Calculated properties

Q: What does rev-vdW-DF2 give for NbMoCdC (P-3m1, no. 164)?
A: The N(E) within ~0.2 eV of EF is 0.592 states/eV per atom.

Q: What does GGA-PBEsol give for Co₆Al₅Ga₃ (Pm, no. 6) (ordered Pm structure with 42% unlike-atom pairs)?
A: The average volume per atom is 12.6 Å³/atom.

Q: What does rev-vdW-DF2 give for Hf₂TiTe₆ (C2/m, no. 12)?
A: The average volume per atom is 28.8 Å³/atom.

Q: What does GW (G0W0 from r²SCAN) give for Cu4HF3 (Pm-3m)?
A: The calculated band-gap energy is 0.63 eV.